First-principles data

formula & space group & theory & ΔE$_f$ [eV/atom] \\
\hline
Ga$_3$In$_3$Sb$_5$As & Pm & PET-MAD-S 1.6 (machine-learned potential) & -0.16 \\